Computed values

Formula & Functional & Remark & TS Cu···O distance (bond cleavage) [angstrom] & TS imaginary mode frequency with a frozen slab (absolute value) [1/cm] & Bader charge on the adsorbate in the transition state (net) [e] & ZPE correction to Ea,fwd [eV] \\
\hline
surface step Cu(CF2C(O)CHC(CF3)O)* → Cu* + CF2C(O)CHC(CF3)O* on the Al/Cu-terminated η2-CuAl(001) surface (axes b < c < a) & rev-vdW-DF2 & DFT didn't follow the whole path & 3.19 & 44 & -2.28 & 0.01 \\